DFT results

Formula & System & Functional & Remark & Migration barrier in the easiest direction minus the bulk's, plus the segregation energy [eV] \\
\hline
diffusion of the Si vacancy along the coincidence interface of tetragonal MoSi2(110) with Ta-terminated WC-type TaN(0001) & 4:9 coincidence cell, rotation angle 0.1°, TaN strained by 2.8% and 2.5% & RPBE & the same calculation in r2SCAN missed its lab check; an idealized interface & -0.73 \\
diffusion of the Si vacancy along the (103)[010] symmetric tilt grain boundary in C11b WSi2 & - & RPBE & not checked against measurements & -0.59 \\
diffusion of the pair of substitutional Mg and a vacancy on Si sites along the (114)[1-10] symmetric tilt grain boundary in C11b MoSi2 & - & RPBE & not checked against measurements; may be too low, as the bulk's cell is small & -2.21 \\